{"formula": "trigonal SrIrGaO6", "sg": "P312", "xc": "r²SCAN", "length of lattice vector a [Å]": 5.145, "c-axis length [Å]": 5.356, "density ρ [g/cm3]": 6.025, "average nearest-neighbor distance [Å]": 1.973, "min. internuclear distance [Å]": 1.894}
{"formula": "tetragonal Y4SiSb2", "sg": "I-42d", "case": "lutetium-on-yttrium substitution, 1 in 16", "xc": "HSE", "electronic density of states near the Fermi level (within about 0.4 eV) [states/eV per atom]": 0.700}
{"formula": "hexagonal Ta2Fe3Sn", "sg": "P63/mmc", "case": "indium-on-tin substitution, 1 in 6", "xc": "r²SCAN+rVV10", "electronic density of states near the Fermi level (within about 0.4 eV) [states/eV per atom]": 0.771, "spin polarization around the Fermi energy [%]": 41.99, "net spin magnetization integrated over the cell [μ_B]": 37.76, "maximum local spin moment [μ_B]": 2.351}
{"formula": "tetragonal Hf2Au3", "sg": "P4/nmm", "case": "(001)-oriented surface, 14.9 Å film", "xc": "DFT-LDA", "remark": "doubtful: it includes the strain energy of another functional's geometry", "surface energy [J/m²]": 2.98}
{"formula": "W2MoSe2Te4", "sg": "P-6m2", "case": "neutral Se-on-Mo antisite, 36-atom cell", "xc": "HSE", "theoretical width of the largest electronic gap close to EF [eV]": 0.347, "theoretical ε(lowest unoccupied) − ε(highest occupied) [eV]": 0.195, "net spin magnetization integrated over the cell [μ_B]": 0.000, "maximum local spin moment [μ_B]": 0.007}
{"formula": "tetragonal Mg5ZnO6", "sg": "P4/mmm", "case": "silver-on-zinc substitution, 1 in 4", "xc": "HLE17", "remark": "doubtful", "net spin magnetization integrated over the cell [μ_B]": 0.913}
{"formula": "rhombohedral Ta2NbIn2Se6", "sg": "R32", "case": "(10-11)-oriented surface, 10.1 Å film", "xc": "HSE", "workfunction [eV]": 4.25}
{"formula": "Sn3S2Se4", "sg": "C2/m", "xc": "SevenNet-0+D3(BJ) (machine-learned potential)", "softest optical mode frequency at q = 0 (negative if unstable) [cm⁻¹]": 37.25}
{"formula": "orthorhombic Sr3InAlSi2", "sg": "Imm2", "xc": "SOGGA", "electronic density of states near the Fermi level (within about 0.2 eV) [states/eV per atom]": 0.310}
{"formula": "monoclinic W2AlGaSe8", "sg": "Cm", "xc": "PET-OMat-S+D3(BJ) (machine-learned potential)", "Hill shear modulus [GPa]": 31.60, "Young's modulus E in the Hill approximation [GPa]": 80.66, "frequency of the highest optical mode at Γ in the computed cell [cm⁻¹]": 336.9, "mixing enthalpy with respect to C2/m WAlSe4 and C2/m WGaSe4 [meV atom⁻¹]": 1.210, "Poisson's ratio (Voigt–Reuss–Hill average)": 0.276, "polycrystalline longitudinal elastic wave velocity vl [km s⁻¹]": 3.757}
{"formula": "hexagonal HCoOCl", "sg": "P63mc", "case": "(11-20)-oriented surface, 8.2 Å film", "xc": "r²SCAN+rVV10", "maximum local spin moment [μ_B]": 2.632}
{"formula": "monoclinic CrCo4Rh4", "sg": "Cm", "xc": "GGA-PBEsol", "remark": "doubtful", "total magnetic moment per atom [μB per atom]": 0.55}
{"formula": "tetragonal RbLiZnO2", "sg": "I-4m2", "case": "(100)-oriented surface, 3.5 Å film", "xc": "HISS", "electron affinity χ [eV]": 1.56}
{"formula": "cubic Sc2PtPd", "sg": "Fm-3m", "xc": "r²SCAN+SOC", "electronic density of states near the Fermi level (within about 0.2 eV) [states/eV per atom]": 0.574, "average Fermi velocity [10⁵ m/s]": 5.774}
{"formula": "C11b Ti2Pd", "case": "(101)-oriented surface, 11.8 Å film", "xc": "GGA-PBEsol", "electronic density of states near the Fermi level (within about 0.2 eV) [states/eV per atom]": 0.994}
{"formula": "La2AuGe", "sg": "P4/mmm", "xc": "GGA-PBEsol", "electronic density of states near the Fermi level (within about 0.4 eV) [states/eV per atom]": 0.833}